surface reaction MoO2Br2(ads) + Zn(ads) → MoO2Br(ads) + ZnBr(ads) on Mo(110) by r2SCAN+rVV10//rev-vdW-DF2 (remark: the same calculation in rev-vdW-DF2 missed its lab check; only an estimate, as no saddle converged) → E_act vs. separately adsorbed reactants 1.54 eV
reaction Ru(tmm)(CO)3* + O* → Ru(CO)3* + CH2C(CH2)CH2O* on Ru(0001), tmm: trimethylenemethane by r2SCAN+rVV10//rev-vdW-DF2 (remark: the same calculation in rev-vdW-DF2 missed its lab check; DFT didn't follow the whole path) → E_act vs. separately adsorbed reactants 1.98 eV
reaction Rh(C2H4)2(Cp)* + H* → Rh(C2H4)2* + CpH* on Rh(111) by rev-vdW-DF2 (remark: this method missed its lab check; only an estimate, as no saddle converged) → E_act vs. separately adsorbed reactants 0.90 eV
reaction Ir(acac)2* + O* → Ir(acac)* + CH3C(O)2CHC(CH3)O* on Ir(111), acac: acetylacetonate by rev-vdW-DF2 (remark: this method missed its lab check; the saddle is only one stage's, and another may be higher; a lower path, on which other bonds change too, may exist; a much lower path may exist; DFT didn't follow the whole path) → E_act vs. separately adsorbed reactants 2.42 eV
the reaction Ni(tmeda)Cl2* + Si* → Ni(tmeda)Cl* + SiCl* on Ni-terminated δ-Ni2Si(100) (axes b < a < c), tmeda: tetramethylethylenediamine by optB88-vdW//rev-vdW-DF2 (remark: the same calculation in rev-vdW-DF2 missed its lab check; the surface itself rearranges) → E_act vs. separately adsorbed reactants 0.83 eV